## AgGaTe$_{2}$ [I$\bar{4}$2d], -3% equibiaxial strain in (110)
PET-OMat-S (machine-learned potential) results
strain energy E$_{s}$: 11.80 meV/atom
⟨σ$_{∥}$⟩ (tension positive): -1.976 GPa

## AlP [P4$_{2}$/mnm], +1.5% equibiaxial strain in (100)
PBEsol results
strain energy E$_{s}$: 3.394 meV/atom
⟨σ$_{∥}$⟩ (tension positive): 1.781 GPa

## BeO [P4$_{2}$/mnm], -1.2% equibiaxial strain in (100)
PET-OMat-S+D3(BJ) (machine-learned potential) results
strain energy E$_{s}$: 2.461 meV/atom
⟨σ$_{∥}$⟩ (tension positive): -4.646 GPa

## RhSn$_{2}$ [I4/mcm], (001)-plane biaxial strain: +2%, cell clamped out of plane
MACE-MPA-0 (machine-learned potential) results
strain energy E$_{s}$: 13.00 meV/atom
⟨σ$_{∥}$⟩ (tension positive): 4.863 GPa